Simulation summary

Compound & Symmetry & System & Theory & Remark & Result \\
\hline
SrLuInO4 & Pnma & interstitial H & r2SCAN+rVV10, against HSE06's band edges & - & donor level of interstitial hydrogen below the conduction-band minimum 0.98 eV; acceptor level above the VBM 3.59 eV; distance of the deepest charge transition level from the closer band edge 0.98 eV \\
Cd2ZnS3 & Cmc21 & interstitial H & r2SCAN+rVV10, against HSE06's band edges & - & donor level of interstitial hydrogen below the conduction-band minimum 0.55 eV; acceptor level above the VBM 1.99 eV; distance of the deepest charge transition level from the closer band edge 0.55 eV \\
monoclinic Ge4Na2O9 & C2 & hydrogen in an interstitial position (H_i) & r2SCAN, against HSE06's band edges & - & donor level of interstitial hydrogen below the conduction-band minimum 0.71 eV; acceptor level above the VBM 4.02 eV; distance of the deepest charge transition level from the closer band edge 0.71 eV \\
rhombohedral O12Sc6Te & R-3 & hydrogen in an interstitial position (H_i) & r2SCAN, against HSE06's band edges & - & donor level of interstitial hydrogen below the conduction-band minimum 1.54 eV; acceptor level above the VBM 3.87 eV; distance of the deepest charge transition level from the closer band edge 1.54 eV \\
orthorhombic calcium tin oxide & - & hydrogen in an interstitial position (H_i) & a hydrogen-like model (on r2SCAN's band mass) & - & donor level of interstitial hydrogen below the conduction-band minimum 0.02 eV; distance of the deepest charge transition level from the closer band edge 0.02 eV \\
TaO(PO4) & C2/c & interstitial H & r2SCAN, against HSE06's band edges & - & donor level of interstitial hydrogen below the conduction-band minimum 0.55 eV; acceptor level above the VBM 5.22 eV; distance of the deepest charge transition level from the closer band edge 0.55 eV \\
orthorhombic KLuO4Sn & Pnma & hydrogen in an interstitial position (H_i) & a hydrogen-like model (on r2SCAN+rVV10's band mass) & a hydrogen-like estimate & donor level of interstitial hydrogen below the conduction-band minimum 0.05 eV; distance of the deepest charge transition level from the closer band edge 0.05 eV \\
tetragonal cesium tetrabromopalladate(II) (Cs2PdBr4) & P4/mmm & hydrogen in an interstitial position (H_i) & r2SCAN+rVV10, against HSE06's band edges & - & donor level of interstitial hydrogen below the conduction-band minimum 1.36 eV; acceptor level above the VBM 2.75 eV; distance of the deepest charge transition level from the closer band edge 1.36 eV \\
monoclinic O5PSb & C2/c & hydrogen in an interstitial position (H_i) & r2SCAN, against HSE06's band edges & - & donor level of interstitial hydrogen below the conduction-band minimum 1.25 eV; acceptor level above the VBM 4.83 eV; distance of the deepest charge transition level from the closer band edge 1.25 eV \\
Na2ZrS3 & C2/m & interstitial H & r2SCAN+rVV10, against HSE06's band edges & - & donor level of interstitial hydrogen below the conduction-band minimum 0.69 eV; acceptor level above the VBM 1.99 eV; distance of the deepest charge transition level from the closer band edge 0.69 eV \\
rhombohedral ordered Mg0.5Hg0.5O & R-3m & hydrogen in an interstitial position (H_i) & r2SCAN+rVV10, against HSE06's band edges & - & donor level of interstitial hydrogen below the conduction-band minimum 0.44 eV; distance of the deepest charge transition level from the closer band edge 0.44 eV \\
rhombohedral indium(III) chloride (InCl3) & R-3c & hydrogen in an interstitial position (H_i) & r2SCAN+rVV10, against HSE06's band edges & - & donor level of interstitial hydrogen below the conduction-band minimum 0.26 eV; acceptor level above the VBM 3.41 eV; distance of the deepest charge transition level from the closer band edge 0.26 eV \\
orthorhombic Ba5O11Te2 & Immm & hydrogen in an interstitial position (H_i) & r2SCAN+rVV10, against HSE06's band edges & - & donor level of interstitial hydrogen below the conduction-band minimum 1.09 eV; acceptor level above the VBM 3.80 eV; distance of the deepest charge transition level from the closer band edge 1.09 eV \\
rhombohedral CaHgO2 & R-3m & hydrogen in an interstitial position (H_i) & r2SCAN+rVV10, against HSE06's band edges & - & donor level of interstitial hydrogen below the conduction-band minimum 1.35 eV; distance of the deepest charge transition level from the closer band edge 1.35 eV \\
monoclinic Ge2N3Na & Cm & hydrogen in an interstitial position (H_i) & r2SCAN, against HSE06's band edges & - & donor level of interstitial hydrogen below the conduction-band minimum 0.49 eV; acceptor level above the VBM 3.18 eV; distance of the deepest charge transition level from the closer band edge 0.49 eV \\
InAlCl4 & I41/a & interstitial H & r2SCAN+rVV10, against HSE06's band edges & - & donor level of interstitial hydrogen below the conduction-band minimum 2.82 eV; acceptor level above the VBM 1.98 eV; distance of the deepest charge transition level from the closer band edge 1.98 eV \\